DFT results

Q: What does HSE06 give for the (11-20) surface of MgCdS2 in R3m (8.1 Å film)?
A: The specific surface energy is 0.5 J/m^2.

Q: What does PBEsol give for a (100)-oriented EuCoO₃ perovskite surface (slab thickness = 10.6 Å) (remark: doubtful: the cells may be in different spin or electronic states, so their differences needn't come from the stated change)?
A: The specific surface energy is 1.0 J/m^2.

Q: What does r²SCAN give for a (001)-oriented pyrite-type SnN₂ surface (slab thickness = 7.6 Å)?
A: The specific surface energy is 1.7 J/m^2.

Q: What does r2SCAN+SOC give for a (0001)-oriented rhombohedral Ti₃W₄ surface in R3̄m (slab thickness = 12.7 Å)?
A: The specific surface energy is 3.4 J/m^2.